Relaxed structures from a DFT study of interstitial Zn near the interface of amorphous HfO2 on amorphous In3GaZn2O8

They can include metastable forms and reference structures, such as a clean host or a free molecule. Learned potentials proposed many of the starting structures, and made any amorphous part.

A periodic cell (Ga10Hf40In30O160Zn21, charge +1, net moment 1 μB), relaxed in HSE06:
261
Lattice="11 0 0 0 11 0 0 0 26.6804" pbc="T T T"
O 4.291 5.744 0.276
In 1.718 9.28 0.331
O 4.993 10.99 0.503
Ga 0.845 4.054 0.715
O 3.486 8.278 0.67
O 10.479 5.34 0.833
In 9.645 1.808 0.978
Zn 4.996 1.848 1.117
O 0.413 7.756 1.098
O 7.003 5.29 1.399
Zn 6.894 7.397 1.434
O 7.424 9.65 1.441
O 8.855 7.324 1.52
In 9.609 9.366 1.817
O 0.548 2.61 1.884
O 1.94 5.046 1.922
O 0.704 10.2 1.942
In 4.797 9.526 1.994
In 3.673 6.5 2.079
Zn 7.22 0.375 2.34
In 8.874 5.255 2.32
In 1.742 0.979 2.387
Ga 0.748 6.433 2.385
O 9.234 0.377 2.484
O 3.513 2.133 2.464
O 6.396 2.239 2.51
Zn 5.952 4.1 2.461
O 5.367 7.624 2.724
O 9.127 3.198 2.752
O 3.094 10.384 3.01
O 2.132 7.32 3.242
Zn 3.03 3.828 3.298
O 4.607 5.036 3.42
O 10.504 5.892 3.615
O 5.772 10.674 3.552
In 1.526 9.174 3.775
Zn 4.274 0.861 3.866
O 10.246 9.052 3.889
Zn 7.744 2.43 3.971
In 10.949 3.485 4.013
O 7.896 5.625 4.224
O 0.643 1.326 4.28
In 9.924 0.095 4.54
In 5.736 6.588 4.664
In 9.21 7.358 4.69
O 1.836 3.998 4.767
O 7.989 0.675 4.939
O 7.248 8.089 4.854
In 6.625 9.923 5.357
O 3.45 1.323 5.494
O 7.037 3.1 5.672
O 9.768 3.698 5.665
O 3.82 6.908 5.689
O 1.836 9.224 5.807
Ga 8.057 4.663 5.861
In 2.581 5.271 6.234
In 1.514 1.187 6.267
O 6.3 5.515 6.345
O 4.729 9.712 6.353
O 10.669 0.05 6.52
O 9.868 7.933 6.558
Ga 3.362 8.452 6.576
Ga 4.232 0.412 6.911
In 7.604 1.441 6.948
Zn 5.48 3.598 6.873
Zn 0.289 9.17 6.995
O 7.446 10.376 7.221
O 5.544 1.578 7.399
O 3.806 4.253 7.5
O 8.78 5.326 7.464
O 0.993 5.536 7.485
In 10.548 3.994 7.679
O 2.711 0.315 7.913
O 0.828 2.281 7.931
Ga 9.128 7.056 7.952
O 9.056 2.318 8.077
Zn 6.369 6.059 8.162
O 2.862 8.104 8.323
In 10.283 0.587 8.564
O 7.518 7.572 8.75
O 6.318 4.092 8.805
O 0.466 9.774 8.874
Zn 1.454 6.733 8.982
In 7.017 9.683 9.1
O 10.394 7.033 9.298
Zn 5.403 1.341 9.406
Zn 2.12 1.961 9.361
In 4.295 4.482 9.536
In 2.601 9.823 9.524
O 4.987 10.407 9.588
O 7.267 1.258 9.734
In 7.999 3.365 9.746
O 9.027 10.051 9.746
O 10.012 4.253 9.797
O 5.259 6.431 9.812
O 3.974 2.476 9.896
O 2.65 5.669 10.25
Ga 10.489 8.811 10.264
O 10.412 1.212 10.514
O 2.307 0.472 10.748
O 1.315 8.04 10.722
Ga 9.777 5.919 10.782
In 6.986 7.069 10.97
In 3.758 7.234 11.053
In 8.512 0.594 11.244
O 1.636 2.989 11.191
O 7.987 5.282 11.167
O 6.62 9.087 11.171
O 9.143 7.674 11.331
Ga 5.141 10.155 11.534
In 10.598 3.046 11.559
O 3.549 9.171 11.582
Zn 0.738 0.396 11.83
O 8.503 2.717 11.77
In 3.547 1.945 11.921
O 4.027 4.08 12.122
In 2.025 4.813 12.102
O 10.787 9.703 12.09
O 5.413 0.907 12.233
O 10.86 5.252 12.171
O 5.367 6.775 12.523
In 1.314 8.346 12.786
Zn 8.029 4.226 12.892
O 8.051 10.724 13.027
O 10.832 1.541 13.147
In 9.104 8.815 13.077
O 2.557 6.613 13.212
Ga 4.961 5.127 13.257
O 2.621 1.043 13.573
O 5.199 9.893 13.692
O 6.38 4.13 13.807
O 10.683 7.519 13.866
Zn 5.852 8.076 13.935
O 1.234 3.967 13.956
O 7.709 7.788 14.112
Hf 6.355 0.454 14.182
Hf 10.963 5.607 14.345
Zn 3.364 10.396 14.311
O 9.168 4.65 14.413
Zn 9.783 0.769 14.66
Hf 1.189 2.071 14.663
O 2.209 8.812 14.671
O 4.312 5.329 15.005
O 5.199 1.959 15.115
Hf 3.128 7.024 15.316
O 8.073 0.515 15.366
O 0.482 10.997 15.396
Zn 8.272 6.72 15.542
O 10.433 2.484 15.638
O 4.888 8.006 15.65
Hf 5.796 3.931 15.763
O 1.481 5.948 15.81
O 2.458 2.394 16.232
O 10 5.982 16.247
O 5.893 10.817 16.199
O 3.123 10.748 16.283
O 7.466 2.85 16.398
Hf 9.246 3.889 16.412
O 6.939 5.476 16.398
Hf 1.372 9.786 16.648
Hf 4.337 1.23 16.849
O 7.649 7.954 17.067
Hf 5.829 8.958 17.153
Hf 7.768 0.953 17.281
O 2.492 7.874 17.27
O 4.635 3.442 17.359
O 10.795 8.331 17.372
O 0.15 4.146 17.576
Hf 0.621 6.45 17.581
O 9.459 10.719 17.638
Hf 2.033 3.356 17.889
O 9.267 2.121 18.202
O 8.645 4.683 18.212
O 5.942 1.318 18.34
Hf 7.092 6.054 18.346
Hf 9.039 8.842 18.328
O 5.311 7.436 18.406
O 4.514 9.944 18.477
O 7.227 10.056 18.52
O 1.276 10.749 18.476
O 3.346 1.923 18.692
O 2.181 5.238 18.684
Hf 10.475 0.605 19.169
O 0.885 2.214 19.153
Hf 3.618 8.226 19.304
Hf 5.231 3.054 19.427
Hf 10.081 3.708 19.398
O 5.967 4.877 19.371
O 10.707 5.887 19.492
O 8.384 7.212 19.492
O 1.495 7.799 19.735
O 10.013 9.557 19.983
Hf 5.901 10.73 19.995
Hf 2.451 0.781 20.127
Hf 1.537 5.897 20.542
O 6.778 2.481 20.554
O 3.638 6.641 20.607
O 4.483 1.064 20.727
O 9.736 1.965 20.659
O 8.736 4.511 20.695
O 2.698 9.806 20.708
O 5.064 9.061 20.84
O 0.589 0.261 21.024
O 4.217 3.698 21.105
O 0.507 4.027 21.134
Hf 9.328 6.345 21.128
Hf 0.701 9.132 21.172
O 7.291 10.636 21.397
O 2.242 2.004 21.849
O 0.121 7.033 21.862
Hf 7.586 3.477 21.991
Hf 0.07 2.013 22.148
Hf 4.486 5.548 22.096
O 8.055 7.577 22.091
O 6.443 5.159 22.353
O 2.289 5.736 22.465
Hf 3.944 9.121 22.543
Hf 4.296 2.062 22.622
Hf 8.22 9.5 22.64
Zn 2.027 3.864 22.734
O 1.989 8.617 22.781
O 10.242 9.407 22.788
O 8.869 5.302 23.046
O 4.271 0.013 23.074
O 9.072 2.559 23.245
O 4.877 7.339 23.173
O 6.254 2.375 23.27
O 3.923 4.069 23.53
O 0.513 0.699 23.748
O 0.55 3.277 23.81
Hf 7.273 6.553 23.79
Hf 1.341 6.994 23.848
O 7.315 8.613 24.238
O 8.631 10.883 24.22
O 3.298 1.825 24.518
Hf 9.747 4.239 24.579
Hf 7.591 1.647 24.69
Hf 10.497 10.209 24.729
O 3.846 9.155 24.751
O 6.176 0.184 24.934
O 10.961 5.922 24.86
O 5.745 5.743 24.96
O 2.814 6.325 24.957
Hf 4.149 0.075 25.233
O 0.614 8.494 25.234
Hf 1.231 1.786 25.337
O 8.038 3.506 25.395
O 8.454 6.177 25.434
Hf 3.89 4.302 25.58
Hf 4.5 7.373 25.578
O 10.617 3.045 26.14
Hf 7.302 9.852 26.068
O 10.846 0.498 26.232
O 2.178 3.498 26.227
O 9.296 9.111 26.188
O 2.349 0.19 26.272
Zn 6.771 4.647 26.294
O 5.271 3.151 26.389
Hf 10.033 7.089 26.362
O 6.09 8.235 26.493
O 7.985 0.958 26.602

A periodic cell (Ga20Hf80In60O320Zn41, charge +2), relaxed in HSE06:
521
Lattice="11 11 0 -11 11 0 0 0 26.6804" pbc="T T T"
O 4.306 5.767 0.306
In 1.731 9.239 0.282
O 4.34 16.768 0.318
In 1.71 20.246 0.295
O -5.959 11.013 0.549
O 5.078 10.99 0.51
Ga 0.839 4.063 0.731
O -7.526 8.282 0.718
O 3.495 8.277 0.7
Ga 0.838 15.068 0.756
O -0.524 5.337 0.857
O -0.498 16.379 0.915
In -1.359 1.8 0.968
In -1.354 12.823 0.973
O 0.447 7.725 1.081
Zn -5.952 12.876 1.126
Zn 5.083 12.854 1.108
O 0.388 18.782 1.131
O -3.963 5.29 1.413
Zn -4.097 7.382 1.427
Zn 6.899 7.384 1.437
O -3.98 16.295 1.436
O -2.131 7.337 1.542
O -3.555 9.65 1.47
O 7.414 9.664 1.474
O -2.152 18.339 1.569
In -1.393 9.393 1.8
In -1.391 20.37 1.809
O 0.592 2.587 1.888
O 0.693 10.184 1.892
O 0.604 13.581 1.914
O 0.707 21.193 1.932
O 1.938 5.051 1.951
In -6.164 9.507 1.982
In 4.85 9.515 1.974
In 1.892 11.931 1.95
O 1.938 16.057 1.963
In 3.668 6.517 2.103
In -9.14 11.937 2.084
In 3.662 17.507 2.102
In -2.1 5.251 2.34
Zn -3.781 11.395 2.309
Ga 0.756 6.449 2.407
Zn 7.222 11.387 2.362
O 3.567 13.133 2.428
Zn 5.942 15.115 2.437
In -2.106 16.262 2.362
Ga 0.731 17.448 2.409
O -1.762 11.403 2.49
O 9.24 11.383 2.482
O -7.447 13.142 2.456
O -4.561 13.269 2.521
O 6.459 13.268 2.508
Zn -5.041 15.117 2.486
O -5.621 7.612 2.75
O -1.823 3.191 2.766
O 5.374 7.62 2.754
O -1.827 14.199 2.768
O 3.103 10.396 2.917
O -7.886 10.391 2.967
Zn 3.031 3.816 3.285
O 2.13 7.358 3.259
Zn 3.032 14.801 3.273
O 2.123 18.341 3.262
O 4.604 5.037 3.439
O 4.61 16.024 3.433
O -0.502 5.952 3.63
O -5.224 10.688 3.551
O 5.754 10.694 3.566
In 1.523 9.244 3.708
O -0.514 16.971 3.658
In 1.526 20.218 3.724
O -0.75 9.078 3.877
Zn -6.763 11.836 3.867
Zn 4.197 11.836 3.858
O -0.755 20.085 3.895
In -0.001 3.367 4.001
Zn -3.224 13.425 3.98
Zn 7.77 13.443 3.981
In 0.006 14.333 4.01
O -3.095 5.619 4.232
O -3.115 16.619 4.24
O 0.68 1.269 4.266
O 0.662 12.255 4.298
In -1.069 11.102 4.534
In 9.939 11.111 4.525
In -5.247 6.576 4.663
In 5.751 6.582 4.674
In -1.777 7.371 4.672
In -1.782 18.378 4.685
O 1.845 3.991 4.758
O 1.851 14.981 4.751
O -3.733 8.091 4.851
O 7.261 8.095 4.858
O -3.001 11.667 4.947
O 8.003 11.672 4.936
In -4.376 9.924 5.337
In 6.618 9.929 5.342
O -7.534 12.311 5.513
O 3.453 12.303 5.513
O -1.203 3.664 5.634
O -1.205 14.66 5.635
O 3.814 6.903 5.673
O 1.827 9.286 5.748
O -3.942 14.088 5.681
O 7.061 14.093 5.685
O 3.818 17.899 5.671
O -9.168 9.273 5.761
Ga -2.916 4.651 5.855
Ga -2.917 15.646 5.855
In 2.595 5.255 6.23
In 2.591 16.25 6.22
O -4.681 5.516 6.346
O -6.273 9.7 6.325
O 4.724 9.7 6.331
In -9.473 12.111 6.251
In 1.514 12.095 6.26
O -4.688 16.51 6.353
O -1.113 7.902 6.546
Ga -7.656 8.455 6.53
Ga 3.335 8.462 6.524
O -0.365 11.009 6.53
O 10.655 11.025 6.514
O -1.118 18.915 6.558
Ga -6.752 11.393 6.926
Ga 4.243 11.395 6.926
Zn -5.498 14.587 6.883
Zn 5.501 14.59 6.884
Zn 0.299 9.148 6.986
In -3.387 12.42 6.959
In 7.612 12.423 6.956
Zn 0.3 20.154 6.984
O -3.571 10.355 7.21
O 7.436 10.359 7.207
O -2.185 5.295 7.447
O -5.443 12.565 7.402
O 5.555 12.567 7.396
O -2.184 16.297 7.444
O 3.829 4.253 7.498
O 1.008 5.5 7.48
O 3.831 15.263 7.496
O 1.009 16.497 7.478
In -0.431 3.956 7.663
In -0.433 14.954 7.664
O 0.846 2.236 7.91
Ga -1.859 7.027 7.941
O -8.279 11.27 7.913
O 2.718 11.267 7.916
O 0.839 13.231 7.916
Ga -1.853 18.025 7.948
O -1.923 2.298 8.062
O -1.929 13.3 8.068
Zn -4.646 6.051 8.169
Zn -4.64 17.046 8.172
O 2.804 8.098 8.251
O 2.817 19.095 8.26
In -0.71 11.566 8.571
In 10.298 11.568 8.562
O -3.469 7.544 8.736
O 7.534 7.541 8.739
O -4.669 15.078 8.808
O 6.328 15.081 8.805
O 0.461 9.753 8.865
O 0.465 20.755 8.862
Zn 1.464 6.708 8.978
Zn 1.466 17.705 8.975
In 7.027 9.647 9.088
In -3.973 9.65 9.094
O -0.597 7.009 9.286
O -0.59 18.008 9.293
Zn -5.579 12.319 9.419
Zn 5.419 12.323 9.417
Zn -8.87 12.921 9.353
Zn 2.122 12.922 9.358
In 4.302 4.46 9.546
In -8.398 9.774 9.533
In 2.595 9.773 9.532
In 4.297 15.463 9.546
O -5.986 10.385 9.577
O 5.017 10.389 9.567
In -2.984 3.355 9.742
O -1.973 10.035 9.74
O 9.029 10.034 9.732
O -3.712 12.251 9.726
O 7.288 12.259 9.716
O -0.972 4.226 9.785
O -5.74 6.416 9.826
O 5.262 6.412 9.827
In -2.985 14.351 9.75
O -0.975 15.228 9.788
O -7.018 13.45 9.887
O 3.977 13.452 9.883
O 2.655 5.65 10.246
Ga -0.51 8.79 10.26
O 2.651 16.651 10.25
Ga -0.506 19.791 10.26
O -0.579 1.188 10.513
O -0.585 12.192 10.52
O 1.316 8.03 10.709
O -8.688 11.439 10.741
O 2.308 11.439 10.742
O 1.326 19.038 10.713
Ga -1.209 5.894 10.773
Ga -1.209 16.894 10.781
In -4.006 7.044 10.982
In 6.997 7.042 10.981
In 3.772 7.176 11.128
In 3.765 18.183 11.121
O 1.647 2.957 11.181
O -2.999 5.259 11.157
O -4.359 9.064 11.167
O 6.633 9.058 11.158
In 8.516 11.576 11.238
O 1.642 13.96 11.184
O -3 16.258 11.169
O -1.846 7.651 11.323
In -2.486 11.577 11.253
O -1.845 18.653 11.323
O 3.567 9.141 11.536
Ga -5.84 10.126 11.537
Ga 5.155 10.126 11.524
In -0.392 3.019 11.566
O -7.429 9.144 11.554
In -0.397 14.023 11.573
O -2.485 2.697 11.763
Zn -10.25 11.373 11.837
Zn 0.747 11.379 11.844
O -2.492 13.7 11.771
In -7.444 12.913 11.919
In 3.552 12.918 11.917
O 4.043 4.06 12.109
In 2.032 4.777 12.099
O -0.211 9.683 12.084
O 4.035 15.065 12.106
In 2.024 15.781 12.107
O -0.209 20.68 12.085
O -0.129 5.224 12.16
O -5.579 11.879 12.227
O 5.417 11.881 12.212
O -0.135 16.224 12.17
O 5.402 6.74 12.544
O -5.605 6.75 12.54
In 1.311 8.32 12.779
In 1.313 19.32 12.788
Zn -2.962 4.201 12.893
Zn -2.965 15.201 12.907
O -2.944 10.705 13.034
O 8.05 10.697 13.012
In -1.892 8.795 13.074
In -1.89 19.793 13.076
O -0.16 1.513 13.152
O 2.597 6.598 13.164
O -0.173 12.519 13.156
O 2.587 17.595 13.179
Ga 4.972 5.089 13.272
Ga 4.966 16.099 13.264
O -8.372 12.013 13.571
O 2.618 12.019 13.565
O -5.795 9.866 13.694
O 5.201 9.864 13.672
O -4.616 15.087 13.819
O 6.387 15.103 13.796
O 1.243 3.939 13.949
O -0.311 7.486 13.851
O -0.31 18.488 13.859
Zn -5.138 8.052 13.97
Zn 5.869 8.056 13.96
O 1.231 14.941 13.956
O -3.278 7.756 14.104
O 7.725 7.759 14.113
Hf -4.643 11.428 14.21
Hf 6.361 11.424 14.187
Hf -0.037 5.575 14.344
Zn -7.63 10.37 14.331
Zn 3.372 10.378 14.318
O -1.814 4.602 14.407
O -1.825 15.617 14.425
Hf -0.035 16.581 14.37
O 2.227 8.782 14.645
Hf 1.2 2.041 14.674
O -8.778 8.778 14.663
Zn -1.218 11.749 14.687
Zn 9.799 11.743 14.684
Hf 1.19 13.041 14.679
O 4.311 5.306 15.008
O 4.32 16.311 15.005
O -5.803 12.93 15.125
O 5.214 12.937 15.094
Hf 3.137 7.011 15.325
Hf 3.128 18.003 15.34
O -10.502 10.966 15.405
O 0.488 10.972 15.395
O -2.929 11.486 15.389
O 8.082 11.473 15.366
O -0.551 2.458 15.645
Zn -2.716 6.726 15.564
Zn -2.719 17.708 15.565
O -6.111 7.984 15.673
O 4.895 7.987 15.663
O -0.562 13.461 15.66
O 1.483 5.931 15.794
Hf -5.199 14.904 15.783
Hf 5.82 14.912 15.764
O 1.483 16.921 15.823
O -0.995 5.959 16.24
O -5.117 10.79 16.216
O 5.886 10.786 16.185
O -8.541 13.367 16.246
O 2.465 13.386 16.23
O -7.872 10.717 16.299
O 3.126 10.73 16.282
O -0.995 16.96 16.258
Hf -1.744 3.866 16.422
O -4.037 5.456 16.391
O -3.533 13.826 16.415
O 7.484 13.821 16.384
Hf -1.752 14.875 16.435
O -4.067 16.459 16.401
Hf -9.624 9.755 16.68
Hf 1.377 9.762 16.663
Hf 4.347 12.226 16.838
Hf -6.664 12.208 16.869
O -3.357 7.949 17.074
O 7.647 7.935 17.073
Hf -5.189 8.939 17.194
Hf 5.83 8.947 17.177
O 2.485 7.846 17.256
Hf -3.231 11.931 17.316
Hf 7.782 11.93 17.287
O 4.668 14.409 17.34
O 2.483 18.842 17.273
O -0.211 8.305 17.376
O -6.367 14.413 17.37
O -0.198 19.308 17.39
O 0.157 4.13 17.583
Hf 0.627 6.429 17.58
O 0.138 15.128 17.598
Hf 0.643 17.428 17.635
O -1.541 10.708 17.668
O 9.468 10.696 17.652
Hf 2.034 3.334 17.906
Hf 2.022 14.335 17.902
O -1.725 2.103 18.202
O -2.342 4.666 18.217
O -2.369 15.674 18.223
Hf -3.905 6.037 18.347
Hf -1.96 8.834 18.343
O 5.956 12.291 18.322
O -1.758 13.098 18.253
Hf -1.956 19.817 18.343
O -5.689 7.405 18.435
O 5.312 7.419 18.424
O -5.069 12.293 18.363
Hf -3.918 17.034 18.357
O -6.5 9.907 18.521
O 4.51 9.926 18.505
O -3.785 10.036 18.547
O 7.232 10.037 18.515
O -9.719 10.726 18.495
O 1.287 10.698 18.471
O 2.183 5.219 18.694
O -7.657 12.9 18.715
O 3.369 12.912 18.674
O 2.182 16.202 18.711
O 0.902 13.165 19.132
Hf -0.525 0.583 19.188
O 0.885 2.192 19.163
Hf -0.515 11.595 19.219
Hf 3.635 8.206 19.349
O 5.988 15.833 19.329
Hf -0.926 3.696 19.413
Hf -7.377 8.167 19.384
Hf 5.249 14.019 19.433
Hf -0.937 14.696 19.427
O -5.033 15.841 19.372
O -0.287 5.88 19.499
O -2.622 7.2 19.5
Hf -5.778 14.029 19.457
O -0.31 16.896 19.509
O -2.646 18.203 19.509
O 1.514 7.786 19.745
O 1.511 18.75 19.772
O -0.984 9.531 19.999
Hf -5.123 10.704 20.025
Hf 5.918 10.725 20.015
O -0.977 20.519 19.994
Hf 2.508 11.712 20.082
Hf -8.563 11.752 20.148
O 6.837 13.48 20.509
Hf 1.534 5.89 20.552
O 3.647 6.608 20.631
O -4.24 13.442 20.586
Hf 1.539 16.8 20.632
O -1.255 1.95 20.659
O -2.248 4.513 20.72
O 2.738 9.755 20.728
O 4.533 12.058 20.718
O -1.171 12.968 20.714
O -2.291 15.503 20.726
O 3.63 17.584 20.661
O -8.323 9.782 20.761
O -6.54 12.038 20.762
O -5.967 9.035 20.891
O 5.091 9.056 20.885
O -10.424 11.236 21.044
O 0.647 11.226 20.999
O 0.485 15.017 21.04
O 0.513 4.014 21.149
Hf -1.677 6.356 21.138
O -6.779 14.693 21.146
O 4.301 14.7 21.139
Hf -1.689 17.339 21.135
Hf 0.707 9.137 21.184
Hf 0.701 20.078 21.198
O -3.732 10.621 21.419
O 7.334 10.649 21.385
O 2.322 12.944 21.725
O 0.119 7.032 21.874
O -8.78 12.99 21.866
O 0.11 17.991 21.885
Hf -3.469 3.496 21.987
Hf -3.465 14.485 22.016
O -2.939 7.601 22.109
Hf 0.337 13.172 22.072
O -2.956 18.586 22.11
Hf 0.054 1.996 22.16
Hf 4.46 5.549 22.154
Hf 4.405 16.491 22.213
O -4.569 5.199 22.379
O -4.583 16.19 22.381
O 2.269 5.739 22.49
O 2.271 16.635 22.532
Hf -7.098 9.115 22.598
Hf 3.931 9.171 22.568
Hf 4.181 13.16 22.643
Zn 1.996 3.861 22.735
Hf -2.787 9.519 22.674
Hf 8.206 9.506 22.655
Hf -6.742 13.042 22.651
O 1.982 8.63 22.803
O -0.765 9.421 22.798
O 1.964 19.557 22.829
O -0.777 20.395 22.809
O -2.126 5.326 23.061
O -6.738 11.002 23.128
O 4.231 11.052 23.114
O -2.155 16.331 23.084
O -1.943 2.578 23.239
O 4.82 7.37 23.233
O 6.26 13.354 23.239
O -6.182 7.368 23.267
O -4.818 13.403 23.32
O -2.106 13.595 23.312
O 3.874 4.059 23.571
O 4.074 15.048 23.63
O 0.607 11.691 23.72
O 0.51 0.685 23.774
O 0.532 3.269 23.832
Hf -3.722 6.563 23.797
O 0.43 14.257 23.819
Hf -3.732 17.579 23.811
Hf 1.356 17.853 23.824
Hf 1.335 7.006 23.855
O 8.616 10.891 24.235
O -3.683 8.62 24.279
O 7.272 8.639 24.258
O -2.382 10.906 24.262
O -7.763 12.784 24.546
Hf -1.271 4.255 24.58
O 3.229 12.836 24.56
Hf -1.273 15.204 24.567
Hf -0.48 10.276 24.69
Hf -3.453 12.697 24.719
Hf 7.573 12.666 24.658
Hf -0.521 21.189 24.736
O -7.247 9.192 24.849
O 3.781 9.204 24.823
O -0.038 5.937 24.88
O 6.148 11.209 24.935
O -0.072 16.907 24.908
O -5.221 5.803 25.005
O 5.723 5.753 24.972
O 2.799 6.345 24.998
O -4.847 11.184 24.961
O 2.823 17.298 25.035
O 0.622 8.539 25.229
Hf 1.21 1.806 25.345
Hf -6.851 11.09 25.298
Hf 4.136 11.124 25.259
Hf 1.184 12.907 25.261
O 0.589 19.485 25.263
O -2.967 3.508 25.401
O -2.536 6.174 25.454
O -2.95 14.502 25.516
O -2.598 17.239 25.488
Hf 3.883 4.334 25.61
Hf -6.5 7.384 25.596
Hf 4.49 7.399 25.58
Hf 3.858 15.327 25.599
Hf -3.681 9.874 26.083
Hf 7.272 9.889 26.091
O -0.133 0.485 26.245
O -0.393 3.049 26.164
O 2.172 3.516 26.246
O -1.675 9.138 26.217
O -0.135 11.578 26.198
O -0.395 14.116 26.211
O -1.728 20.127 26.217
Zn -4.24 4.653 26.3
O 2.167 14.516 26.275
Zn -4.222 15.696 26.312
Hf -0.971 7.102 26.375
O -5.734 14.162 26.389
O 5.27 14.181 26.416
Hf -0.973 18.092 26.376
O 6.067 8.258 26.537
O -8.614 11.306 26.512
O 2.397 11.287 26.507
O -4.943 8.296 26.552
O -3.027 11.951 26.644
O 7.975 11.967 26.605
